Calculated properties

rev-vdW-DF2 run on acac ligand detachment from Ru(acac)3* to give Ru(acac)2* + acac* on Ru(0001) with H preadsorbed at 7.5 × 10¹⁴ atoms/cm², 1.59 nm² cell, acac: acetylacetonate (remark: this method missed its lab check on clean surfaces' barriers; DFT didn't follow the whole path) finished: forward activation barrier from the adsorbed reactant = 0.27 eV
rev-vdW-DF2 run on the reaction BH2* → BH* + H* on Mo(321) (remark: this method missed its lab check) finished: forward activation barrier from the adsorbed reactant = 0.36 eV